First-principles data

H interstitial near the interface of SiO2 on the (0001) and (000-1) faces of 4H-SiC, model 3, interface 2, 4H-SiC(000-1) (C face) against a-SiO2, site 2.4 Å into the SiO2, nearest neighbours 1 O for charge +1 and 1 O for charge -1 by TASK (remark: one site in one model; includes a wider rearrangement of the stack; its rebonding leaves an atom further out short of a bond; involves a charge that breaks a bond of the interface's own; the H stays a proton, with its electrons on the stack's own atoms; the same calculation in HSE06 missed its lab check) → 0/-1 CTL referenced to the 4H-SiC VBM 1.61 eV